* polar o-phase of HfO2 (Pca2₁), ε_biax = +3%, (011) film, monodomain, axes: 1 long, 3 along P (P = 0 in fluorite): PBEsol (remark: not checked against measurements) elastic stiffness coefficient c11 (Voigt notation) 185 GPa, elastic stiffness coefficient c22 (Voigt notation) 345 GPa, elastic stiffness coefficient c33 (Voigt notation) 346 GPa, elastic stiffness coefficient c23 (Voigt notation) 99 GPa, elastic stiffness coefficient c13 (Voigt notation) 35 GPa, elastic stiffness coefficient c12 (Voigt notation) 67 GPa
* w-GaN with 12.5% O on the anion sublattice and 4.17% compensating vacancies on the cation sublattice, unstrained single-domain Ga46N42O6 supercell: PBEsol (remark: not checked against measurements) elastic stiffness coefficient c11 (Voigt notation) 307 GPa, elastic stiffness coefficient c12 (Voigt notation) 116 GPa, elastic stiffness coefficient c13 (Voigt notation) 85 GPa, elastic stiffness coefficient c33 (Voigt notation) 343 GPa, elastic stiffness coefficient c44 (Voigt notation) 82 GPa